| Formula | Case | Method | Remark | Core-level Zr 3d5/2 binding-energy shift (relative to the substrate's own line) [eV] | Initial-state part of the Zr 3d5/2 shift (relative to the substrate's own line) [eV] | Final-state (screening) part of the Zr 3d5/2 shift (relative to the substrate's own line) [eV] |
|---|---|---|---|---|---|---|
| hydroxylated monoclinic ZrO2(-111), with 4.5 bridging OH per nm² | surface Zr atom (bonded to 2 H and 6 O; 1.7 Å below the adsorbate-free surface's top heavy atom) beside intact adsorbed SiH3(NiPr2), coverage 0.75 per nm² | r2SCAN ΔSCF on r2SCAN+rVV10 geometries | its lab check passed, but had no case like this; a bond of the surface opens; less sure for a transition metal in a compound | -0.47 | -0.36 | -0.11 |